formula, space group, method, spin splitting ΔEVB [meV], valence-band spin-splitting coefficient α [eV Å], energy separation of the spin-split conduction bands [meV], conduction band spin splitting parameter αc [eV Å]
Cs2RaI4, C2/m, r²SCAN with spin–orbit coupling, 0.00, 0.00, 0.00, 0.00